Calculated properties

crystal; space group; case; method; result; experiment
Pt₂Co₃O₇; P3; -; r²SCAN; "formation energy with respect to competing phases 87 meV/atom; cohesive energy per atom 4.77 eV atom⁻¹; N(EF) 0.23 per eV per atom"; -
LiGd4H3Br8; Pm; -; r²SCAN; calculated band gap 0.28 eV; -
Cu3ZnTe4; Cm; -; r2SCAN+rVV10; "modulus of rigidity 23 GPa; elastic modulus 60 GPa"; -
MgPo; F4̄3m; -; HSE; calculated band gap 1.88 eV; -
CoMo₈W₇; Pm3̄m; -; r²SCAN; bulk modulus B 284 GPa; -
W3Ge2; C2/m; -; r²SCAN; magnetic moment 0.00 μB/atom; -
HfAg₂O₃; C2/m; -; r²SCAN; "ρ 8.16 g/cm³; formation energy with respect to competing phases 44 meV/atom; cohesive energy per atom 5.37 eV atom⁻¹"; -
Ti5Cu8Ga3; Pm-3m; -; GGA-PBEsol; "modulus of rigidity 46 GPa; elastic modulus 124 GPa"; -
TiV2O4; P63mc; -; r2SCAN+U; ΔEf -2.64 eV atom⁻¹; -
Cr2Cu5Ga3; P21/m; -; r²SCAN; "highest magnetic moment on any atom 3.31 μ_B; unsigned degree of spin polarisation at EF 0.00 %; ferromagnetic stabilization energy relative to the lowest competing magnetic order -250 meV per magnetic atom"; -
CoGe; Pnma; -; r²SCAN; "ρ 8.37 g/cm³; cohesive energy per atom 4.41 eV atom⁻¹"; CoGe (Ni3Sn4 type, C2/m): density = 8.24 g/cm³ (pycnometric)
La2ThSi3O11; Pn-3; -; r²SCAN; ΔEf -3.33 eV atom⁻¹; -
AlCrGeSe5; C2/m; -; r2SCAN+rVV10; ΔEf -0.65 eV atom⁻¹; -
BeLi₆I₈; Fm3̄m; -; r²SCAN; volume 28.1 A^3/atom; -
Li2AlV3S8; C2/m; -; r²SCAN; volume 17.5 A^3/atom; -
Pd3InSi4; Imm2; -; r²SCAN; ΔEf -0.32 eV atom⁻¹; -
W4Tc; I4/m; (121) surface; r²SCAN; surface energy per unit area 3.35 J m-2; -
Be₂Cu₂O₅; P1; -; r²SCAN; ΔEf -1.62 eV atom⁻¹; -
Mn₂SiO₆; P4₂/mnm; -; HSE; "highest magnetic moment on any atom 2.52 μ_B; saturation magnetisation μ_0M_s 0.00 T; ferromagnetic stabilization energy relative to the lowest competing magnetic order -29 meV per magnetic atom"; -
LiZn2InTe4; I-4; -; HSE; "calculated minimum direct band gap 1.85 eV; ρ 5.14 g/cm³; formation energy with respect to competing phases 7 meV/atom"; -
TeS₂; P2; -; r2SCAN+rVV10; volume 27.9 A^3/atom; -
Sn₂BaO₅; P1̄; treated as non-magnetic; r²SCAN; "ρ 6.48 g/cm³; cohesive energy per atom 5.04 eV atom⁻¹"; -
Ti₄YN₅; P1̄; -; r²SCAN; "ρ 5.57 g/cm³; formation energy with respect to competing phases 101 meV/atom; cohesive energy per atom 6.53 eV atom⁻¹; N(EF) 0.37 per eV per atom"; -
RuSF2; P3121; -; r2SCAN+rVV10; volume 14.1 A^3/atom; -